Simulation summary

| compound | case | method | remark | shortest bond from adsorbate Ru to surface Ta [Å] |
|---|---|---|---|---|
| (benzene)(1,3-cyclohexadiene)ruthenium adsorbed on bare θ-TaN(0001), ending in Ta | molecular adsorption, coverage 1.12 nm⁻² | rev-vdW-DF2 | partly dissociated, with a bond stretched by over 18%; the surface is metastable, as it has a lower form | 2.65 |
| RuCp2 adsorbate on the bare Ta(110) surface | molecular adsorption, coverage 0.81 nm⁻² | vdW-DF2 | partly dissociated, with a bond stretched by over 18% | 2.75 |